Simulation summary

## a-SiO2 slab with 4.1 surface OH per nm², reaction O-H* + SiH2(NEt2)2 → O-SiH2(NEt2)* + HNEt2 (SiH2(NEt2)2 = bis(diethylamino)silane) at a full inhibitor layer of (dimethylamino)trimethylsilane (bound by SiMe3(NMe2) + H* → SiC3H9* + C2H7N; 2.8 per nm²), less one molecule per cell,, supercell area of 1.45 nm²
r2SCAN+rVV10 results
remark: one patch of a glass that a learned potential made; the slab has a lower form
Bader charge of the reacting O atom at the transition state: -1.57 e
Bader charge of the reacting H atom at the transition state: 0.53 e
Bader charge of the reacting Si atom at the transition state: 2.98 e
Bader charge of the reacting N atom at the transition state: -1.39 e

## reaction MoCp2Cl2* + O* → MoCpCl2* + cyclo[CH(O)CHCHCHCH]* on Mo(110)
harmonic transition-state theory on RPBE//rev-vdW-DF2 results
remark: the barrier may be far too high, as the path may not begin at the reactant's lowest pose; only an estimate, as no saddle converged; further bonds break past the saddle
log10 of the forward rate constant in s⁻¹ (200 °C, per site at unit coverages): 4.1
log10 of the forward rate constant in s⁻¹ (300 °C, per site at unit coverages): 5.6
log10 of the forward rate constant in s⁻¹ (400 °C, per site at unit coverages): 6.7
log10 of the backward rate constant in s⁻¹ (300 °C, per site at unit coverages): -3.1

## ScAl7N8 (Cm), Ni on Al's site, an ordered alloy, on the 2a site with 4 N neighbours at a mean 1.91 Å
DFT-r2SCAN results
remark: this charge state isn't settled
Bader charge of the Ni atom (defect charge +2): 1.19 e
Bader charge of the Ni atom (defect charge +1): 1.19 e

## SF6 adsorption on fluorinated monoclinic HfO2(001), bridging F coverage 7.6 nm⁻², molecular adsorption, coverage 0.95 nm⁻²
HSE06-D3//r2SCAN+rVV10 results
remark: not checked against measurements; one of several forms of this termination; the surface is metastable, as it has a lower form
adsorption energy (negative if bound): -0.35 eV

## clean ruthenium (0001) surface, reaction Zr(NMe2)4 → Zr(NMe2)3* + NMe2* (Zr(NMe2)4 = tetrakis(dimethylamido)zirconium), in-plane cell area 1.01 nm², pressure of the gas 10 Pa
transition-state theory on rev-vdW-DF2//r2SCAN+rVV10 results
remark: this method missed its lab check on sticking probabilities; crowded by its periodic images; with estimated vibrations
log10 of the rate constant of the reaction from the adsorbed state in s⁻¹ (250 °C): 7.4

## low-density amorphous InGaZnO4 (5.53 g/cm³), Zn atom (bonded to 4 O; 3.34 Å from the defect) at an O vacancy holding one H (charge -1; as H on metal; the missing O was bonded to 1 In, 1 Ga and 1 Zn; nearest metals Zn at 1.8 Å, In at 2.4 Å, Ga at 2.8 Å, In at 2.9 Å and Zn at 3.0 Å)
LAK on r2SCAN geometries results
remark: such values missed their lab check; a learned potential made the glass; metals trap two of the electrons, and in HSE06 such forms are almost never as stable as charge +1; includes a lasting rearrangement of the glass
quadrupole coupling C_Q of ⁶⁷Zn: 27.9 MHz

## aqueous cleavage of the B-N bond of B(OH)2-NHB(NH2)2 (a cluster model of boron nitride) by water, model with 3 extra explicit waters, reacting associatively in pure water
PBE0-D3(BJ)/SMD//B3LYP-D4 results
remark: this method missed its lab check
Gibbs energy barrier at 25 °C (largest rise from the reactants or any minimum reached first): 77.6 kJ/mol
log10 of the Eyring rate per bond in s⁻¹ (25 °C, in pure water): -0.8

## Si(100)-(2×1), with one Cl on each dimer atom, then modified (Cl replaced by F: 6.8 per nm²), recoil ejection of SiF from the surface, kick along the outward normal to the group SiF as a whole, which has 3 Si-Si bonds to the surface and whose Si lies 1.51 Å below the highest atom, 1.18 nm² cell at 0 K, one trajectory after a recoil of 8.553 eV
r2SCAN molecular dynamics results
magnetic moment within the SiF's atomic spheres (at 101.88 fs): 0.16 μB
magnetic moment within the SiF's atomic spheres (at 124.66 fs): 0.20 μB

## bare NiSi(010), in the setting Pnma, whose b is the shortest axis, C atom (bonded to H and 2 C, and to Ni of the surface) of intact adsorbed thiophene, coverage 0.89 per nm²
r2SCAN on r2SCAN+rVV10 geometries results
remark: the thin slab distorts; the surface is metastable, as it has a lower form
Bader charge of C (ground state): -0.12 e
Bader charge of C (with the core hole, counting its charge): -1.19 e
adsorbate's gain of Bader electrons with the core hole (which overstates the charge transfer): 0.83

## amorphous InGaZnO_x (In/Ga/Zn molar ratio 10/1/1), random atom, free of defects
LAK ΔSCF on r2SCAN geometries results
remark: not checked against measurements; a learned potential made the glass
core-level O 1s binding-energy shift (relative to its element's mean in the defect-free film, mean over 32 sites): -0.02 eV
core-level O 1s binding-energy shift (relative to its element's mean in the defect-free film, lowest of 32 sites): -0.66 eV
core-level O 1s binding-energy shift (relative to its element's mean in the defect-free film, highest of 32 sites): 0.62 eV
scatter (1σ) of the core-level O 1s binding-energy shift (over 32 sites): 0.33 eV
core-level O 1s binding-energy shift (relative to its element's mean in the defect-free film, mean over the 3 sites where it's bonded to 2 In and 1 Ga): 0.27 eV
core-level O 1s binding-energy shift (relative to its element's mean in the defect-free film, mean over the 9 sites where it's bonded to 3 In): -0.27 eV

## ScF3(100) (5-fold-coordinated site), reaction Sc(acac)* + F* + Hacac(g) → Sc(acac)2* + HF(g) at a top Sc atom (originally bonded to 5 F), cell area 1.62 nm²
r2SCAN+rVV10 results
remark: not checked against measurements; a state may be metastable; crowded by its periodic images
reaction energy of the ligand's uptake: 0.40 eV

## trifluoroacetylacetone (enol) adsorbed on bare Ge(100), with buckled dimers (p(2×2)), coverage 0.78 per nm², intact
ωB97M-V//r2SCAN+rVV10 results
remark: the same calculation in r2SCAN+rVV10 missed its lab check
adsorption energy (negative if bound): -1.98 eV